We ran r²SCAN on Pb2PtO6 (Pnnm) and found that its ΔH_f is -0.87 eV/atom.
We ran r2SCAN+rVV10 on a GaAsSe3(010) slab (Cmc2_1) and found that its E_vac − E_VBM is 5.39 eV.
We ran r²SCAN on GaAl2P3 (Imm2) (temperature: 300) and found that its lattice thermal conductivity along the most conductive direction at 300 K (BTE, r2SCAN) is 54.66 W m-1 K-1, its κ_L (avg., isotopically pure, 300 K, r2SCAN-BTE) is 46.78 W m-1 K-1, its four-phonon scattering rate of heat-carrying phonons normalized to their total rate at 300 K (Boltzmann equation, r2SCAN functional) is 5.0 %, its phonon mean free path at 50% cumulative lattice thermal conductivity at 300 K (BTE, r2SCAN) is 323.5 nm, its r2SCAN phonon thermal conductivity in the a direction at 300 K from Boltzmann transport theory is 54.66 W m-1 K-1 and its phonon thermal conductivity along b at 300 K from r²SCAN Boltzmann transport calculations is 40.19 W m-1 K-1.
When marcasite-type iron diphosphide (Pnnm) is calculated with r2SCAN+rVV10, the atomic volume is 12.5 A^3/atom.
We ran r²SCAN on δ-tungsten mononitride (P-6m2) and found that its ΔH_f is -0.15 eV/atom. Experiment gives WN (P-6m2) a formation enthalpy of -24.5 kJ/mol, or -0.127 eV/atom (δ, WC-type, 298 K).
When niobium(II) sulfide (P-6m2) is calculated with r²SCAN, the ΔH_f is -1.07 eV/atom.
We ran HSE06 on Ga2Si2O7 (C2/m) and found that its calculated bandgap energy is 5.74 eV.
We ran r2SCAN's bands fitted to HSE06's (with spin-orbit coupling) on MoTeSe (P-3m1) and found that its HSE06 band gap of the underlying bands, including spin–orbit coupling is 0.93 eV.
We ran r²SCAN on a ReNi(201) slab (P4/mmm) and found that its specific surface energy is 2.83 J m-2.
We ran G0W0 from r2SCAN, with spin-orbit coupling where it matters, averaged at 300 K, over all directions on In3AlSb4 (P-43m) and found that its average effective mass of holes in one-shot GW is 0.362 m_e.
We ran perturbation theory (r2SCAN) on BeSnSb2 (I-42d) (temperature: 900, bands: hse06, carriers: holes, doping: 19) and found that its ε_∞ (AMSET input) is 14.0.
When IrGa2 (Cmcm) is calculated with r2SCAN+rVV10, the shear modulus of elasticity is 87 GPa and the elastic modulus (E) is 226 GPa.
When Ti2PTe2 (R-3m) is calculated with optB86b-vdW, the ΔH_f is -0.95 eV/atom.
When a Tm4Bi3Te(010) slab (Cmmm) is calculated with r2SCAN+rVV10, the specific surface energy is 0.70 J m-2.
When TaBeB (P-6m2) is calculated with r²SCAN, the atomic volume is 9.9 A^3/atom.
We ran r²SCAN on a Sr2VCl6(10-2) slab (P2_1/c) and found that its E_vac − E_VBM is 4.94 eV.
We ran r2SCAN+rVV10 on Sc2SbS (Pnma) and found that its net magnetization is 0.00 μB per atom.
When a sulvanite Cu3NbTe4(110) slab is calculated with r²SCAN, the specific surface energy is 0.54 J m-2.
When Ruddlesden-Popper Ba2ZrO4 (I4/mmm) is calculated with r2SCAN's bands fitted to HSE06's (with spin-orbit coupling), the HSE06 band gap of the underlying bands, including spin–orbit coupling is 4.60 eV.
We ran HSE06 on CdAlSbS (Pmn2_1) and found that its calculated bandgap energy is 1.39 eV.
We ran HSEsol on SrSn3S4 (Pm) and found that its calculated bandgap energy is 0.96 eV.
When Y2In2Se (R-3m) is calculated with r²SCAN, the net magnetization is 0.00 μB per atom.
We ran r²SCAN on InPaO4 (I4_1/amd) and found that its ΔH_f is -2.96 eV/atom.
We ran r²SCAN on ScInSe3 (Cmc2_1) (carriers: electrons, per-atom: 0.05) and found that its SC transition temperature (r2SCAN, electron-doped, 0.05 e⁻/atom) is 0.6 K, its r2SCAN superconducting transition temperature from anisotropic theory with 0.05 added electrons per atom is 0.8 K, its r2SCAN electron-phonon coupling constant λ at a doping of 0.05 electrons per atom is 0.43 and its α²F-weighted log-average phonon energy from r2SCAN with 0.05 excess electrons per atom is 9.8 meV.